a single Mn adatom on Au(111) under 1.5% of biaxial tension by r²SCAN+rVV10 => closest Au separation at the energetically most favourable adsorption site 2.56 angstrom, perpendicular height over the clean surface's highest atom, in the most favorable site 1.78 angstrom, net atomic charge from Bader analysis at the most stable site 0.86 e, size of the adatom's Hirshfeld spin moment at its lowest-energy binding site 4.78 Bohr magnetons, hcp−fcc hollow-site energy difference -0.004 eV
a single Al adatom on Al(111) with Au in a quarter of its top layer by r²SCAN+rVV10 (remark: the added element's arrangement is assumed) => closest Au separation at the energetically most favourable adsorption site 2.52 angstrom, perpendicular height over the clean surface's highest atom, in the most favorable site 1.77 angstrom, size of the adatom's Hirshfeld spin moment at its lowest-energy binding site 0.00 Bohr magnetons